crystal, space group, case, method, remark, longitudinal wave velocity of the polycrystalline aggregate [km s⁻¹], polycrystalline transverse sound velocity [km s⁻¹], Debye temperature from elastic constants [K], observed
Hf3P4, No. 220, -, PET-OMat-S (machine-learned potential), -, 4.835, 2.590, 333.8, -
strontium boride (SrB6), No. 221, -, MACE-MPA-0 (machine-learned potential), -, 9.003, 5.119, 775.5, Debye temperature = 889 K
Ba2GdSbO6, Fm-3m, -, MACE-MPA-0+D3(BJ) (machine-learned potential), -, 5.696, 3.261, 433.2, -
NaLiSiH6, No. 216, -, PET-OMAD-S (machine-learned potential), -, 7.130, 4.349, 672.3, -
Rh2Bi, No. 225, -, MACE-MPA-0 (machine-learned potential), -, 3.719, 1.344, 167.9, -
Li2LaGa, No. 225, -, MACE-MPA-0 (machine-learned potential), -, 4.415, 2.453, 298.2, -
cubic zirconium oxide sulfide, -, -, CHGNet 0.3.0 (machine-learned potential), -, 5.219, 1.732, 232.7, -
GaB3N2P2, No. 8, -, GFN1-xTB (tight binding), -, 8.435, 4.633, 697.2, -
ordered Cd0.25Hg0.75Te, No. 215, -, DFT-PBEsol, -, 2.869, 1.384, 142.3, -
rhodium aluminide (RhAl), No. 221, on the lattice of NiAl, MACE-MPA-0 (machine-learned potential), -, 7.930, 4.317, 626.2, -
cubic strontium zirconium oxide, -, -, PET-MAD-S 1.6+D3(BJ) (machine-learned potential), -, 7.361, 4.235, 579.5, -
fcc copper, -, -, GFN1-xTB (tight binding), -, 3.537, 1.487, 207.9, "longitudinal speed of sound = 5.01 km/s (approximate), transverse speed of sound = 2325 m/s (fcc), Debye temperature = 343 K (calorimetric, low temperature)"
cubic molybdic oxide, -, -, DFT-PBE, -, 9.122, 5.093, 701.7, "MoO3 (Pnma): Debye temperature = 340 K (calorimetric, specific heat)"
rocksalt magnesium monoxide, -, -, PET-OMat-S (machine-learned potential), -, 9.419, 5.794, 894.4, "longitudinal speed of sound = 9.709 km/s (rock salt, 293 K, Hill average of single-crystal constants, resonance), transverse speed of sound = 5.9974 km/s, Debye temperature = 950 K (cubic, single crystal)"
Mn3Pd, Pm-3m, -, SevenNet-l3i5 (machine-learned potential), not the ground state, 6.411, 2.617, 386.4, -
pyrite-type PtP2, Pa-3, -, PET-OMAD-S (machine-learned potential), -, 5.726, 3.270, 434.9, -
rocksalt lanthanum mononitride, -, -, DFT (LDA), -, 5.805, 3.278, 414.2, Debye temperature = 300 K (calorimetric)
rock-salt TiN, Fm-3m, -, SevenNet-0 (machine-learned potential), -, 9.566, 5.198, 811.9, "longitudinal speed of sound = 9.4 km/s (Brillouin scattering), transverse speed of sound = 5.72 km/s (Brillouin scattering), Debye temperature = 636 K (B1, calorimetric, computed per mole of metal atoms, not per mole of all atoms, low-temperature specific heat)"
ordered Zr0.25Ti0.75N, No. 221, -, MACE-MPA-0 (machine-learned potential), -, 8.563, 4.796, 728.1, -
WNbMo2, No. 225, -, MACE-MPA-0 (machine-learned potential), -, 6.365, 3.213, 422.2, -
AuCu3-type ScIn3, No. 221, -, CHGNet 0.3.0 (machine-learned potential), -, 2.883, 0.664, 78.44, -
zincblende Si0.5Ge0.5, -, -, DFT-PBE, -, 6.246, 3.838, 450.7, -
cubic lead zirconium oxide, No. 221, -, CHGNet 0.3.0 (machine-learned potential), -, 5.453, 2.313, 316.1, -
Mo4InSe8, No. 216, -, PET-OMat-S (machine-learned potential), -, 4.106, 2.209, 263.1, -